First-principles data

Boltzmann equation in r²SCAN predicts that Ta2V4O9 (P-3c1) (temperature: 300) (remark: without scattering by spins) has a r2SCAN direction-averaged lattice thermal conductivity κL at 300 K of 10.1 W/(m K), a worst-direction phonon thermal conductivity kph at 300 K (Boltzmann transport, r2SCAN) of 9.75 W/(m K) and a κL,max/κL,min at 300 K (r2SCAN, BTE) of 1.06.

Boltzmann equation in r²SCAN predicts that Al2CO (I-42d) (temperature: 300) has a r2SCAN direction-averaged lattice thermal conductivity κL at 300 K of 41.2 W/(m K), a worst-direction phonon thermal conductivity kph at 300 K (Boltzmann transport, r2SCAN) of 38.76 W/(m K), a κL,max/κL,min at 300 K (r2SCAN, BTE) of 1.19, an average phonon broadening relative to mode frequency at 300 K from the BTE with the r2SCAN functional of 0.65 % and a wave-like tunneling fraction of the lattice thermal conductivity at 300 K from the Boltzmann transport equation with r2SCAN of 1.81 %.

Boltzmann equation in r²SCAN predicts that ZnBe4Te5 (R3m) (temperature: 300) has a r2SCAN direction-averaged lattice thermal conductivity κL at 300 K of 22.1 W/(m K), a worst-direction phonon thermal conductivity kph at 300 K (Boltzmann transport, r2SCAN) of 12.48 W/(m K), a κL,max/κL,min at 300 K (r2SCAN, BTE) of 2.16, an average phonon broadening relative to mode frequency at 300 K from the BTE with the r2SCAN functional of 0.48 % and a wave-like tunneling fraction of the lattice thermal conductivity at 300 K from the Boltzmann transport equation with r2SCAN of 1.16 %.

Boltzmann equation in r²SCAN predicts that LuMn4CuBe9As10 (Cm) (temperature: 300) (remark: without scattering by spins) has a r2SCAN direction-averaged lattice thermal conductivity κL at 300 K of 1.77 W/(m K).

Boltzmann equation in r²SCAN predicts that Nd6WO12 (R-3) (temperature: 300) has a r2SCAN direction-averaged lattice thermal conductivity κL at 300 K of 3.87 W/(m K), a worst-direction phonon thermal conductivity kph at 300 K (Boltzmann transport, r2SCAN) of 3.54 W/(m K), a κL,max/κL,min at 300 K (r2SCAN, BTE) of 1.27, a mean fractional phonon linewidth ⟨Γ/ω⟩ at T = 300 K from r²SCAN of 2.7 % and a wave-like tunneling fraction of the lattice thermal conductivity at 300 K from the Boltzmann transport equation with r2SCAN of 11.12 %.

Boltzmann equation in r²SCAN predicts that Sm6MoO12 (R-3) (temperature: 300) has a r2SCAN direction-averaged lattice thermal conductivity κL at 300 K of 3.49 W/(m K), a worst-direction phonon thermal conductivity kph at 300 K (Boltzmann transport, r2SCAN) of 3.16 W/(m K), a κL,max/κL,min at 300 K (r2SCAN, BTE) of 1.32, a mean fractional phonon linewidth ⟨Γ/ω⟩ at T = 300 K from r²SCAN of 3.0 % and a wave-like tunneling fraction of the lattice thermal conductivity at 300 K from the Boltzmann transport equation with r2SCAN of 12.83 %.

Boltzmann equation in r²SCAN gives ZnBe2O3 (Imm2) (temperature: 300) a r2SCAN direction-averaged lattice thermal conductivity κL at 300 K of 43.4 W/(m K), a worst-direction phonon thermal conductivity kph at 300 K (Boltzmann transport, r2SCAN) of 36.96 W/(m K), a κL,max/κL,min at 300 K (r2SCAN, BTE) of 1.51, an average phonon broadening relative to mode frequency at 300 K from the BTE with the r2SCAN functional of 0.71 % and a wave-like tunneling fraction of the lattice thermal conductivity at 300 K from the Boltzmann transport equation with r2SCAN of 0.64 %.

Boltzmann equation in r²SCAN gives osmium tetraboride (OsB4) (P42/nmc) (temperature: 300) a r2SCAN direction-averaged lattice thermal conductivity κL at 300 K of 76.0 W/(m K), a worst-direction phonon thermal conductivity kph at 300 K (Boltzmann transport, r2SCAN) of 73.65 W/(m K), a κL,max/κL,min at 300 K (r2SCAN, BTE) of 1.05, an average phonon broadening relative to mode frequency at 300 K from the BTE with the r2SCAN functional of 0.36 % and a wave-like tunneling fraction of the lattice thermal conductivity at 300 K from the Boltzmann transport equation with r2SCAN of 0.21 %.

Boltzmann equation in r²SCAN gives GdLuO2(O2) (Cm) (temperature: 300) (remark: without scattering by spins) a r2SCAN direction-averaged lattice thermal conductivity κL at 300 K of 14.8 W/(m K), a worst-direction phonon thermal conductivity kph at 300 K (Boltzmann transport, r2SCAN) of 12.98 W/(m K) and a κL,max/κL,min at 300 K (r2SCAN, BTE) of 1.23.

Boltzmann equation in r²SCAN predicts that NiAs-type nickel monosulfide (temperature: 300) (remark: without scattering by spins) has a r2SCAN direction-averaged lattice thermal conductivity κL at 300 K of 6.1 W/(m K), a worst-direction phonon thermal conductivity kph at 300 K (Boltzmann transport, r2SCAN) of 6.05 W/(m K) and a κL,max/κL,min at 300 K (r2SCAN, BTE) of 1.02.

Boltzmann equation in r²SCAN gives CdGe8S (R3m) (temperature: 300) a r2SCAN direction-averaged lattice thermal conductivity κL at 300 K of 14.9 W/(m K), a worst-direction phonon thermal conductivity kph at 300 K (Boltzmann transport, r2SCAN) of 7.96 W/(m K), a κL,max/κL,min at 300 K (r2SCAN, BTE) of 2.30, an average phonon broadening relative to mode frequency at 300 K from the BTE with the r2SCAN functional of 0.77 % and a wave-like tunneling fraction of the lattice thermal conductivity at 300 K from the Boltzmann transport equation with r2SCAN of 0.77 %.

Boltzmann equation in r²SCAN predicts that K2SeS4 (C2/c) (temperature: 300) has a r2SCAN direction-averaged lattice thermal conductivity κL at 300 K of 0.65 W/(m K), a worst-direction phonon thermal conductivity kph at 300 K (Boltzmann transport, r2SCAN) of 0.55 W/(m K), a κL,max/κL,min at 300 K (r2SCAN, BTE) of 1.54, an average phonon broadening relative to mode frequency at 300 K from the BTE with the r2SCAN functional of 7.75 % and a wave-like tunneling fraction of the lattice thermal conductivity at 300 K from the Boltzmann transport equation with r2SCAN of 31.16 %.

Boltzmann equation in r²SCAN predicts that Be2PtS3 (P-4m2) (temperature: 300) has a r2SCAN direction-averaged lattice thermal conductivity κL at 300 K of 50.4 W/(m K), a worst-direction phonon thermal conductivity kph at 300 K (Boltzmann transport, r2SCAN) of 13.92 W/(m K), a κL,max/κL,min at 300 K (r2SCAN, BTE) of 4.93, an average phonon broadening relative to mode frequency at 300 K from the BTE with the r2SCAN functional of 0.33 % and a wave-like tunneling fraction of the lattice thermal conductivity at 300 K from the Boltzmann transport equation with r2SCAN of 0.20 %.

Boltzmann equation in r²SCAN gives chalcopyrite BeCN2 (I-42d) (temperature: 300) a r2SCAN direction-averaged lattice thermal conductivity κL at 300 K of 420.0 W/(m K), a worst-direction phonon thermal conductivity kph at 300 K (Boltzmann transport, r2SCAN) of 410.78 W/(m K), a κL,max/κL,min at 300 K (r2SCAN, BTE) of 1.07, an average phonon broadening relative to mode frequency at 300 K from the BTE with the r2SCAN functional of 0.08 % and a wave-like tunneling fraction of the lattice thermal conductivity at 300 K from the Boltzmann transport equation with r2SCAN of 0.24 %.

Boltzmann equation in r²SCAN predicts that AlHf6O9N3 (R3) (temperature: 300) has a r2SCAN direction-averaged lattice thermal conductivity κL at 300 K of 3.7 W/(m K), a worst-direction phonon thermal conductivity kph at 300 K (Boltzmann transport, r2SCAN) of 2.99 W/(m K), a κL,max/κL,min at 300 K (r2SCAN, BTE) of 1.72, a mean fractional phonon linewidth ⟨Γ/ω⟩ at T = 300 K from r²SCAN of 2.6 % and a wave-like tunneling fraction of the lattice thermal conductivity at 300 K from the Boltzmann transport equation with r2SCAN of 14.38 %.

Boltzmann equation in r²SCAN predicts that MgAl2SiAs4 (P-42m) (temperature: 300) has a r2SCAN direction-averaged lattice thermal conductivity κL at 300 K of 37.6 W/(m K), a worst-direction phonon thermal conductivity kph at 300 K (Boltzmann transport, r2SCAN) of 36.30 W/(m K), a κL,max/κL,min at 300 K (r2SCAN, BTE) of 1.11, an average phonon broadening relative to mode frequency at 300 K from the BTE with the r2SCAN functional of 0.37 % and a wave-like tunneling fraction of the lattice thermal conductivity at 300 K from the Boltzmann transport equation with r2SCAN of 0.33 %.

Boltzmann equation in r²SCAN predicts that Be2SeS (P-4m2) (temperature: 300) has a r2SCAN direction-averaged lattice thermal conductivity κL at 300 K of 77.9 W/(m K), a worst-direction phonon thermal conductivity kph at 300 K (Boltzmann transport, r2SCAN) of 62.06 W/(m K), a κL,max/κL,min at 300 K (r2SCAN, BTE) of 1.38, an average phonon broadening relative to mode frequency at 300 K from the BTE with the r2SCAN functional of 0.28 % and a wave-like tunneling fraction of the lattice thermal conductivity at 300 K from the Boltzmann transport equation with r2SCAN of 0.08 %.

Boltzmann equation in r²SCAN gives BeWN2 (R3m) (temperature: 300) a r2SCAN direction-averaged lattice thermal conductivity κL at 300 K of 50.0 W/(m K), a worst-direction phonon thermal conductivity kph at 300 K (Boltzmann transport, r2SCAN) of 39.84 W/(m K), a κL,max/κL,min at 300 K (r2SCAN, BTE) of 1.39, an average phonon broadening relative to mode frequency at 300 K from the BTE with the r2SCAN functional of 1.00 % and a wave-like tunneling fraction of the lattice thermal conductivity at 300 K from the Boltzmann transport equation with r2SCAN of 0.00 %.

Boltzmann equation in r²SCAN gives T2-MgAl2C2 (P-3m1) (temperature: 300) a r2SCAN direction-averaged lattice thermal conductivity κL at 300 K of 19.5 W/(m K), a worst-direction phonon thermal conductivity kph at 300 K (Boltzmann transport, r2SCAN) of 14.90 W/(m K), a κL,max/κL,min at 300 K (r2SCAN, BTE) of 1.47, an average phonon broadening relative to mode frequency at 300 K from the BTE with the r2SCAN functional of 1.44 % and a wave-like tunneling fraction of the lattice thermal conductivity at 300 K from the Boltzmann transport equation with r2SCAN of 2.16 %.

Boltzmann equation in r²SCAN predicts that BeB2O4 (R-3) (temperature: 300) has a r2SCAN direction-averaged lattice thermal conductivity κL at 300 K of 94.1 W/(m K), a worst-direction phonon thermal conductivity kph at 300 K (Boltzmann transport, r2SCAN) of 78.47 W/(m K), a κL,max/κL,min at 300 K (r2SCAN, BTE) of 1.60, an average phonon broadening relative to mode frequency at 300 K from the BTE with the r2SCAN functional of 0.23 % and a wave-like tunneling fraction of the lattice thermal conductivity at 300 K from the Boltzmann transport equation with r2SCAN of 1.16 %.

Boltzmann equation in r²SCAN predicts that cubic strontium manganite (temperature: 300) (remark: without scattering by spins) has a r2SCAN direction-averaged lattice thermal conductivity κL at 300 K of 9.84 W/(m K), a worst-direction phonon thermal conductivity kph at 300 K (Boltzmann transport, r2SCAN) of 9.84 W/(m K) and a κL,max/κL,min at 300 K (r2SCAN, BTE) of 1.00.

Experimentally, ZnAl2O4 (Fd-3m) has a thermal conductivity of 27.3 W/(m K) (ceramic, 97.0% dense, xenon flash). Boltzmann equation in r²SCAN gives zinc aluminate spinel (temperature: 300) a r2SCAN direction-averaged lattice thermal conductivity κL at 300 K of 29.2 W/(m K), a worst-direction phonon thermal conductivity kph at 300 K (Boltzmann transport, r2SCAN) of 29.19 W/(m K), a κL,max/κL,min at 300 K (r2SCAN, BTE) of 1.00, an average phonon broadening relative to mode frequency at 300 K from the BTE with the r2SCAN functional of 0.80 % and a wave-like tunneling fraction of the lattice thermal conductivity at 300 K from the Boltzmann transport equation with r2SCAN of 3.32 %.

Boltzmann equation in r²SCAN gives Cs4MgBi2 (R-3m) (temperature: 300) a r2SCAN direction-averaged lattice thermal conductivity κL at 300 K of 0.41 W/(m K), a worst-direction phonon thermal conductivity kph at 300 K (Boltzmann transport, r2SCAN) of 0.33 W/(m K), a κL,max/κL,min at 300 K (r2SCAN, BTE) of 1.35, an average phonon broadening relative to mode frequency at 300 K from the BTE with the r2SCAN functional of 5.61 % and a wave-like tunneling fraction of the lattice thermal conductivity at 300 K from the Boltzmann transport equation with r2SCAN of 12.73 %.

Boltzmann equation in r²SCAN gives ZnMnS2 (P-4m2) (temperature: 300) (remark: without scattering by spins) a r2SCAN direction-averaged lattice thermal conductivity κL at 300 K of 22.8 W/(m K), a worst-direction phonon thermal conductivity kph at 300 K (Boltzmann transport, r2SCAN) of 21.94 W/(m K) and a κL,max/κL,min at 300 K (r2SCAN, BTE) of 1.06.